{"formula": "PtPdTe₂Se₂", "sg": "P2", "case": "2 + 2 superlattice", "xc": "rSCAN", "remark": "doubtful: it includes the strain energy of another functional's geometry", "ΔEf [eV atom⁻¹]": -0.3}